Task: estimate the r2SCAN+rVV10 result for monoclinic Se$_{3}$Ti (No. 11).
Answer: elastic constant (C46) 0.8 GPa